First-principles data

According to B2GP-PLYP-D3(BJ)//ωB97X-D3(BJ), the gas-phase dissociative ionization e⁻ + WCp2 → WCp⁺ + Cp + 2 e⁻ (remark: not checked against measurements; a ground state's spin is unsure) has a 0 K thermochemical limit for the reaction of 12.40 eV.

According to ωB97M-V//ωB97X-D3(BJ), the gas-phase dissociative ionization e⁻ + SH(OiPr) → S(OiPr)⁺ + H + 2 e⁻ (remark: not checked against measurements) has a 0 K thermochemical limit for the reaction of 11.65 eV.